At the GGA-PBEsol level, Ir2Y5O12 (space group C2/m) shows an average distance between Ir and its 6 nearest neighbours of 1.966 angstrom.

According to GGA-PBEsol, Ir3Co2Y (space group Cmmm) has an average distance between Ir and its 6 nearest neighbours of 2.557 angstrom.